Crystal; Theory; Si-O bond distance to the departing ligand in the reactant complex [Å]; Cumulative Wiberg-Mayer bond order of the leaving ligand to the remaining fragment; Relaxed bond force constant k_relaxed for the bond that dissociates [N/m]; net Bader charge on the leaving group in the reactant [e]; Electronic dissociation energy to unrelaxed fragments [kJ/mol]
the gas-phase reaction SiMe(OMe)3 → SiMe(OMe)2 + OMe; PBE0-D3(BJ); 1.642; 0.75; 454; -0.83; 503
gas-phase reaction Si(NMe2)(OH)3 → Si(NMe2)(OH)2 + OH; PBE0-D3(BJ); 1.644; 0.77; 462; -0.83; 563
gas-phase reaction Si(nPr)(OMe)3 → Si(nPr)(OMe)2 + OMe; PBE0-D3(BJ); 1.642; 0.75; 454; -0.83; 502